Q: What does PBEsol give for Co2RhRu in P3m1 ((0001) biaxial strain, ε = +1.5%)?
A: The magnetic moment is 0.76 μB/atom.

Q: What does r2SCAN give for VNbN2 in P4/mmm (remark: doubtful)?
A: The magnetic moment is 0.41 μB/atom.

Q: What does r2SCAN give for Bi4Mn2MgCa in Pmm2 (under 6 GPa pressure)?
A: The magnetic moment is 0.00 μB/atom.

Q: What does PBEsol give for Cr3ZrCN3 in P3m1?
A: The magnetic moment is 0.05 μB/atom.

Q: What does PBE give for NbRuSr2O6 in I4/m ((001) biaxial strain, ε = +2.25%)?
A: The magnetic moment is 0.10 μB/atom.

Task: estimate the PBEsol result for FeTiLa2O6 in R-3 ((0001) biaxial strain, ε = -2%).
Answer: magnetic moment 0.40 μB/atom

Q: What does PBE give for Fe2PBr in R-3m (under 6 GPa pressure)?
A: The magnetic moment is 0.50 μB/atom.

Q: What does LDA give for bunsenite (NiO) ((001) biaxial strain, ε = -0.75%) (remark: not the ground state)?
A: The magnetic moment is 0.00 μB/atom.

Task: estimate the PBE result for an isolated sheet of VSeTe.
Answer: magnetic moment 0.33 μB/atom

Task: estimate the r2SCAN result for Al2MnB6 in R-3m.
Answer: magnetic moment 0.38 μB/atom

Task: estimate the PBE result for MnWP2Br2 in P-6m2 (constrained to the WMoP2Br2 lattice).
Answer: magnetic moment 0.76 μB/atom

Task: estimate the PBE0 result for MnNa2Cl4 in Pbam (in the ferromagnetic phase).
Answer: magnetic moment 0.71 μB/atom